First-principles data

Formula	Symmetry	Case	Theory	Result	measured
TiMn2Ga5	I4/mmm	-	r2SCAN	formation energy per atom -0.30 eV per atom	-
silver gallium tin selenide AgGaSnSe₄	I4̄	-	r2SCAN	volume per atom 27.5 Å3/atom	-
CuAl₃P₂Se₂	P4̄m2	-	HSE06	valence-band Nv*K* at the HSE06 level 1.3; minimum effective mass of holes over all directions at the HSE06 level 0.89 m₀; largest principal hole effective mass (HSE06) 1.84 m₀; minimum vertical separation between the two highest valence bands near the VBM (HSE06) 0.04 eV; assured valence-band Fermi surface complexity factor Nv*K* from HSE06 1.3; assured m*_DOS,h (HSE06) 1.30 m₀	-
Tm2Sn2O7	Fd-3m	-	AMSET (on r2SCAN's bands)	μe in the photodiode 62.1 cm² V⁻¹ s⁻¹; hole mobility in the photodiode 5.3 cm² V⁻¹ s⁻¹	-
strontium iridium arsenide SrIrAs₂	Cmcm	(111) face	r2SCAN	surface energy σ 0.74 J m-2	-
alpha-GeTe	R3m	-	HSE06	calculated electronic band gap 0.80 eV	optical gap = 0.8 eV (crystalline, approximate absorption edge, probably Burstein-shifted above the true gap)
AgZn2AlTe4	I-42m	-	r2SCAN	bulk elastic modulus 49 GPa	-
mercury zinc sulfide Hg₂ZnS₃	Cmc2₁	temperature: 300, bands: hse06, carriers: electrons, doping: 18	strained cells' levels (r2SCAN, without spin-orbit coupling)	CBM deformation potential E_def 5.0 eV	-